Simulation summary

Formula & Symmetry & Case & Functional & Remark & Result \\
\hline
wurtzite AlN & P63mc & Ir replacing Al, net spin 1 μB at charge +1 and 2 μB at charge 0 & DD-r2SCAN & - & trap level E_t − E_v (0/+) 2.70 eV; trap depth E_c − E_t (0/+) 3.95 eV \\
wurtzite GaN & P63mc & Os on Ga's site, in its lowest form at each charge & HSE & not checked against measurements & trap level E_t − E_v (+/2+) 1.00 eV; d(E_T − E_V)/dp, +2/+1 level -9 meV/GPa; pressure coefficient of E_C − ε(+2/+1) 47 meV/GPa \\
alpha-Al2O3 & R-3c & Mg on Al's site next to N on O's site, in its lowest form at each charge & r²SCAN & not checked against measurements & trap level E_t − E_v (-/0) 1.21 eV; d(E_T − E_V)/dp, 0/-1 level -1 meV/GPa; pressure coefficient of E_C − ε(0/-1) 50 meV/GPa \\
4H-SiC & P63mc & O on C's site next to a vacancy of C, on the hexagonal site of C and the quasi-cubic site of C, net spin 1 μB at charge +3 and 0 μB at charge +2 & r²SCAN & one charge is never the lowest (negative U); the pair isn't bound at some charges; one charge would lose its carrier to a band; this method missed its lab check & trap level E_t − E_v (2+/3+) -0.06 eV; trap depth E_c − E_t (2+/3+) 2.66 eV \\
quartz (SiO2) & P3221 & Cu interstitial defect adjacent to C replacing O, net spin 1 μB at charge 0 and 0 μB at charge -1, in a metastable form at charge 0 & DD-r2SCAN & - & trap level E_t − E_v (-/0) 6.28 eV; trap depth E_c − E_t (-/0) 4.30 eV \\
rhombohedral LaAlO3 & R-3c & Bi replacing Al & G0W0 from r2SCAN + r2SCAN relaxation energies & spin-orbit coupling matters here, and is left out; r2SCAN misplaces the host's 4f levels; the host's gap may be too narrow; not converged with the cell's size; not checked against measurements & trap level E_t − E_v (0/2+) 2.91 eV \\
cubic In2O3 & - & In monovacancy adjacent to Ti replacing In, on the In site with 6 O neighbours at a mean 2.18 Å and the In site with 6 O neighbours at a mean 2.19 Å, net spin 2 μB at charge +2 and 1 μB at charge +1 & HSE & the same atoms are lower as another defect & trap level E_t − E_v (+/2+) 0.54 eV; trap depth E_c − E_t (+/2+) 2.06 eV \\
HfO2 & Pca21 & Mg on Hf's site next to Sc on Hf's site, in its lowest form at each charge & DD-r2SCAN & the pair may not be bound; its two charges lie on unlike sites or axes; not checked against measurements & trap level E_t − E_v (3-/-) 2.01 eV; d(E_T − E_V)/dp, -1/-3 level 6 meV/GPa; pressure coefficient of E_C − ε(-1/-3) 5 meV/GPa \\
InAlP2 & P-4m2 & Ti on In's site & G0W0 from r2SCAN + r2SCAN relaxation energies & less sure for a partly filled d or f shell; not converged with the cell's size; not checked against measurements & trap level E_t − E_v (0/+) 1.15 eV \\
cubic ZnSe & - & H interstitial defect adjacent to a Se monovacancy, in its lowest form at each charge & DD-r2SCAN & not checked against measurements & trap level E_t − E_v (-/+) 2.18 eV; d(E_T − E_V)/dp, +1/-1 level -58 meV/GPa; pressure coefficient of E_C − ε(+1/-1) 128 meV/GPa \\
NO_Se substitutional complex in monolayer 1T-PtSe2 without substrate & - & - & dielectric-dependent range-separated hybrid r2SCAN & depends on the cell's size; such values missed their lab check & trap level E_t − E_v (-/0) 1.86 eV; trap depth E_c − E_t (-/0) 0.61 eV; ε(0/-1) − E_vac -4.58 eV \\
rutile GeO2 & P42/mnm & Ti interstitial defect & DD-RSH-CAM & a lower state may be missing; less sure for a partly filled d or f shell; the host's gap may be too wide; this method missed its lab check & trap level E_t − E_v (3+/4+) 3.13 eV; trap depth E_c − E_t (3+/4+) 2.06 eV; trap level E_t − E_v (2+/3+) 3.67 eV; trap depth E_c − E_t (2+/3+) 1.52 eV; trap level E_t − E_v (+/2+) 4.66 eV; trap depth E_c − E_t (+/2+) 0.54 eV \\
MgZn3Se4 & P-43m & Re replacing Zn, an ordered alloy & HSE & spin-orbit coupling matters here, and is left out; less sure for a partly filled d or f shell; a charge may not be stable; the host's gap may be too narrow & trap level E_t − E_v (2+/3+) 0.05 eV; trap depth E_c − E_t (2+/3+) 2.58 eV \\
Dy2O3 & Ia-3 & Pd on Dy's site, on the 8a site with 6 O neighbours at a mean 2.28 Å & DD-RSH-CAM & less sure for a partly filled d or f shell; the host's gap may be too wide & trap level E_t − E_v (2-/-) 4.95 eV; trap depth E_c − E_t (2-/-) 1.78 eV; trap level E_t − E_v (3-/2-) 5.66 eV; trap depth E_c − E_t (3-/2-) 1.06 eV \\
β-Si3N4 & P63/m & antisite Si on the N sublattice adjacent to Mg replacing Si, in its lowest form at each charge & r²SCAN & its two charges lie on unlike sites or axes; not checked against measurements & trap level E_t − E_v (+/3+) 1.55 eV; d(E_T − E_V)/dp, +3/+1 level 5 meV/GPa; pressure coefficient of E_C − ε(+3/+1) 9 meV/GPa \\
tetragonal perovskite BaTiO3 & - & Pd replacing Ti & HSE & the perfect host is probably unstable at 0 K; less sure for a partly filled d or f shell; a charge may not be stable; the host's gap is unsure & trap level E_t − E_v (-/0) 1.55 eV; trap depth E_c − E_t (-/0) 1.80 eV; trap level E_t − E_v (2-/-) 1.71 eV; trap depth E_c − E_t (2-/-) 1.64 eV \\
substitutional defect Zn_S in an unsupported 2H-MoS2 sheet one monolayer thick & - & - & dielectric-dependent range-separated hybrid r2SCAN & such values missed their lab check & trap level E_t − E_v (0/+) 0.71 eV; trap depth E_c − E_t (0/+) 2.04 eV; ε(+1/0) − E_vac -5.95 eV; trap level E_t − E_v (-/0) 2.06 eV; trap depth E_c − E_t (-/0) 0.69 eV; ε(0/-1) − E_vac -4.60 eV \\
As_ad on free-standing ML 2H-WSe2 & - & - & r2SCAN+rVV10 + spin-orbit coupling & the same atoms are lower as another defect; such values missed their lab check & trap level E_t − E_v (0/+) -0.12 eV; trap depth E_c − E_t (0/+) 1.53 eV; ε(+1/0) − E_vac -5.21 eV; trap level E_t − E_v (-/0) 1.31 eV; trap depth E_c − E_t (-/0) 0.10 eV; ε(0/-1) − E_vac -3.78 eV \\
diamond cubic Si & - & substitutional Sn adjacent to substitutional In, net spin 1 μB at charge 0 and 0 μB at charge -1 & HISS & the pair isn't bound at some charges; this method missed its lab check & trap level E_t − E_v (-/0) 0.49 eV; trap depth E_c − E_t (-/0) 0.93 eV \\
single aluminum atom adsorbed on a suspended SnO monolayer & - & - & rev-vdW-DF2 & the same atoms are lower as another defect; such values missed their lab check & trap level E_t − E_v (-/0) 2.35 eV; trap depth E_c − E_t (-/0) 0.69 eV; ε(0/-1) − E_vac -3.23 eV \\
MgZn7Se8 & F-43m & Pt replacing Zn, an ordered alloy, on the 4b site with 4 Se neighbours at a mean 2.47 Å & r2SCAN with HSE06 band edges & spin-orbit coupling matters here, and is left out; less sure for a partly filled d or f shell; the host's gap may be too narrow & trap level E_t − E_v (0/+) 0.79 eV; trap depth E_c − E_t (0/+) 1.70 eV; trap level E_t − E_v (-/0) 1.72 eV; trap depth E_c − E_t (-/0) 0.78 eV \\
added rhodium atom in amorphous SiOₓ at x = 1.75 & - & mean over cells' lowest sites & r2SCAN+rVV10 on r2SCAN geometries & not checked against measurements; the glass is a bond-switching model & trap level E_t − E_v (0/+) 2.13 eV; trap level E_t − E_v (-/0) 2.75 eV \\
wurtzite BeO & P63mc & Re on Be's site & r2SCAN with HSE06 band edges & spin-orbit coupling matters here, and is left out; less sure for a partly filled d or f shell; the host's gap may be too narrow & trap level E_t − E_v (0/+) 5.36 eV; trap depth E_c − E_t (0/+) 4.20 eV; trap level E_t − E_v (-/0) 6.58 eV; trap depth E_c − E_t (-/0) 2.98 eV \\
α-TeO2 & P41212 & Y replacing Te & HSE & the host's gap may be too narrow; not checked against measurements & trap level E_t − E_v (+/2+) 0.92 eV; trap depth E_c − E_t (+/2+) 3.28 eV; trap level E_t − E_v (-/+) 0.94 eV; trap depth E_c − E_t (-/+) 3.26 eV \\